{"formula": "a-InGaZnO₄ at a low density of 4.75 g/cm³", "case": "O atom (bonded to 1 Ga and 2 Zn; 2.78 Å from the defect) at an O vacancy (charge 0; the missing O was bonded to 1 In and 3 Zn; nearest metals Zn at 1.6 Å, In at 1.6 Å, Zn at 2.3 Å, Zn at 3.0 Å and Zn at 3.1 Å)", "xc": "HSE06 on r2SCAN geometries", "remark": "such values missed their lab check; a learned potential made the glass; includes a lasting rearrangement of the glass", "C_Q(¹⁷O) [MHz]": 5.83}